Computed values

Y7Ga3N2 in Cmmm, No. 65 by r2SCAN → reflectance at 450 nm 52 %, reflectance at 550 nm 51 %, reflectance at 633 nm 53 %, reflectance at 650 nm 53 %
HfTiAu in P4/nmm, No. 129 by r2SCAN → electronic DOS at the Fermi energy 0.53 per eV per atom
CoInAl4 in Pmma, No. 51 by r2SCAN → shear modulus G 49.2 GPa, elastic modulus 126 GPa, ν 0.28, calculated density 4.76 g/cm³, hydrostatic bulk modulus 97.2 GPa, elastic anisotropy (universal index) 0.64
RbGd2CuSeS3 in Cmcm by r2SCAN → mean local plus induced spin moment per Gd atom 7 μ_B
CsBBr4 in Cmcm, No. 63 by r2SCAN+rVV10 → average QTAIM atomic volume of Cs 39.0 Å^3, average QTAIM atomic volume of B 4.4 Å^3, average QTAIM atomic volume of Br 40.0 Å^3
UO2Br2 in Pnma by r2SCAN → average net Bader charge per U atom 2.84 e, average net Bader charge per O atom -0.92 e, average net Bader charge per Br atom -0.51 e
Hf2ZnC in R3m, No. 160 by r2SCAN → absorption cross section per unit volume of a small sphere in water from 400 to 700 nm 21 μm²/μm³, absorption cross section per unit volume of a small sphere in water from 700 to 1350 nm 6.5 μm²/μm³
Np3Se5 in Pnma, No. 62 by r2SCAN → m_h* (∥ b) 0.75 m_0, hole mass parallel to the c-axis 7.0 m_0, a-axis hole effective mass 8.8 m_0
US4I in P-1 by r2SCAN+rVV10 → electronic DOS at the Fermi energy 0.19 per eV per atom
TmMo6Se8 in R-3 by r2SCAN → ΔH_f -0.82 eV per atom
Rb3Mg2H7 in I4/mmm, No. 139 by r2SCAN → average QTAIM atomic volume of Rb 26.6 Å^3, average QTAIM atomic volume of Mg 6.3 Å^3, average QTAIM atomic volume of H 13.9 Å^3
AmBO3 in Pnma by r2SCAN shifted to the HSE06 gap → direct absorption onset at α = 1 μm⁻¹ 3.46 eV, calculated absorption threshold measured from the band-gap energy 0.05 eV, direct absorption onset at α = 10 μm⁻¹ 3.49 eV, optical absorption coefficient for vertical transitions at a wavelength of 589 nm 0.00 per μm, ideal solar conversion efficiency of a 0.5 micron thick PV cell without phonon-assisted absorption 1.4 %
EuPd2(SO4)4 in C2/m by r2SCAN → electron occupation of the 5d subshell per europium atom 1.0, europium 5d band centre (filled states only, Fermi level at zero) -5.41 eV, electron occupation of the 4f subshell per europium atom 6.2, europium 4f band centre (filled states only, Fermi level at zero) -1.23 eV, electron occupation of the 4d subshell per palladium atom 8.4, palladium 4d band centre (filled states only, Fermi level at zero) -1.82 eV
ScWMn4 in F-43m, No. 216 by r2SCAN → average net Bader charge per Sc atom 1.52 e, average net Bader charge per W atom -0.59 e, average net Bader charge per Mn atom -0.23 e
AuCu3-type GdSn3 by r2SCAN → free-carrier plasma frequency 6.64 eV, rms band velocity at the Fermi level 9.11 ×10⁵ m/s, interconnect figure of merit ρλ 11.1 ×10⁻¹⁶ Ω m²
Ce4CBr2Cl3 in C2/m, No. 12 by r2SCAN+U → ΔH_f -1.89 eV per atom
Cs2KSmCl6 in Fm-3m, No. 225 by r2SCAN+rVV10 → compression modulus 20 GPa
TaNiIrPt in I-4m2 by r2SCAN → absorption cross section per unit volume of a small sphere in water from 400 to 700 nm 8.0 μm²/μm³, absorption cross section per unit volume of a small sphere in water from 700 to 1350 nm 5.4 μm²/μm³
Nb4CAs2 in Pbam, No. 55 by r2SCAN → elastic constant C11 327 GPa, elastic constant C12 188 GPa, elastic constant C13 134 GPa, elastic constant C22 258 GPa, elastic constant C23 93.9 GPa, elastic constant C33 274 GPa
Na2LiBe2F7 in P-42_1m, No. 113 by r2SCAN → magnitude of the Li quadrupole coupling constant 0.028 MHz, position of the highest-frequency peak in the lithium NQR spectrum 0.014 MHz, electric field gradient (EFG) V_zz at beryllium nuclei 0.36 ×10²¹ V/m², quadrupole asymmetry parameter for beryllium 0.57, magnitude of the Be quadrupole coupling constant 0.455 MHz, position of the highest-frequency peak in the beryllium NQR spectrum 0.239 MHz
Ti2Rh3In2 in R-3m by r2SCAN → spectral position of the reflectivity minimum 610 nm, dip reflectivity R_dip 47 %
Yb2Be2NiSi2O10 in P21/c by r2SCAN+U → electric field gradient (EFG) V_zz at beryllium nuclei -0.36 ×10²¹ V/m², quadrupole asymmetry parameter for beryllium 0.17, magnitude of the Be quadrupole coupling constant 0.467 MHz, position of the highest-frequency peak in the beryllium NQR spectrum 0.234 MHz, electric field gradient (EFG) V_zz at nickel nuclei -7.69 ×10²¹ V/m², quadrupole asymmetry parameter for nickel 0.35
LaSc3Zn4 in P4/mmm by r2SCAN → La local moment 0.08 μ_B
Ba2Pt3Ge5 in Ibam by r2SCAN → partial DOS of Ba 5d states at E_F per eV and Ba atom 0.33, partial DOS of Pt 5d states at E_F per eV and Pt atom 0.26, partial DOS of Ge 4s states at E_F per eV and Ge atom 0.049, partial DOS of Ge 4p states at E_F per eV and Ge atom 0.32
BaAgIn2 in R-3m, No. 166 by r2SCAN → absorption cross section per unit volume of a small sphere in water from 400 to 700 nm 18 μm²/μm³, absorption cross section per unit volume of a small sphere in water from 700 to 1350 nm 8.6 μm²/μm³
Ce3NiPt2In3 in P-62m, No. 189 by r2SCAN → Ce-projected spin moment magnitude from a calculation with spin-orbit coupling 0.83 μ_B, net spin moment μ_S from a spin-orbit calculation 2.74 μB per formula unit
Ag2MgNpS4 in P2/m, No. 10 by r2SCAN → hull distance 43 meV atom⁻¹, cohesive energy of the solid 4.08 eV per atom, calculated density 6.18 g/cm³, formation energy E_f calculated with spin–orbit coupling (SOC) -1.124 eV per atom
TlSrSCl in R3m by r2SCAN+rVV10 shifted to the HSE06 gap → static refractive index n(0) 2.13, high-frequency relative permittivity 4.53, refractive index at 589 nm 2.23, Δn (long-wavelength limit) 0.011, optical birefringence at 589 nm 0.019, Abbe value 15
Ta3Nb4Pd in Pmmm, No. 47 by r2SCAN → absorption cross section per unit volume of a small sphere in water from 400 to 700 nm 14 μm²/μm³, absorption cross section per unit volume of a small sphere in water from 700 to 1350 nm 3.4 μm²/μm³
La2RhGa2 in C2/m, No. 12 by r2SCAN → energy width ΔE of the hyperbolic window 0.00 eV, mean imaginary dielectric constant ε₂ due to interband transitions at wavelengths of 800 to 2500 nm 38
RbAg4Br7 in Immm, No. 71 by r2SCAN+rVV10 → absorption cross section per unit volume of a small sphere in water from 400 to 700 nm 5.8 μm²/μm³, absorption cross section per unit volume of a small sphere in water from 700 to 1350 nm 35 μm²/μm³
ε-bismuth oxide by HSE06 → calculated smallest direct band-gap energy E_g,dir 3.27 eV, calculated E_g (with SOC) 3.18 eV, calculated direct band gap with SOC 3.18 eV [experimental value: Bi2O3 (phase not stated): band gap 2.8 eV (n-type); Bi2O3 (β, tetragonal, P-421c): band gap 2.58 eV]